Computed values

Crystal & Space group & System & Theory & Remark & Result \\
\hline
monoclinic HfO2 & P21/c & interstitial Ni, charge +3, spin 1/2, about C1 symmetry, nucleus: O with 1 Ni at 1.83 Å and 3 Hf at 2.18 to 2.22 Å, 1.83 Å from the atom with the most spin, the higher in isotropic coupling's size of 2 such & DD-PBE0 on HSE06 geometries & - & isotropic ¹⁷O hyperfine coupling a -4.19 MHz; axial ¹⁷O hyperfine coupling b (A∥ = a + 2b) 2.71 MHz; quadrupole coupling eQVzz/h of ¹⁷O -6.15 MHz; net spin on the atom (in its Voronoi cell) -0.020 electrons \\
Al7BN8 & Cm, monoclinic & zinc substituting for boron, an ordered alloy & DD-RSH-CAM & a lower state may be missing; this method missed its lab check on levels & zero phonon line (electron capture at charge 0) 4.80 eV; relaxation energy (electron capture at charge 0) 0.86 eV; mean phonon energy (electron capture at charge 0) 72 meV; lower bound on the Huang Rhys factor (electron capture at charge 0) 11.9; classical barrier to nonradiative capture (electron capture at charge 0) 4.53 eV; emission peak if radiative (electron capture at charge 0) 3.94 eV \\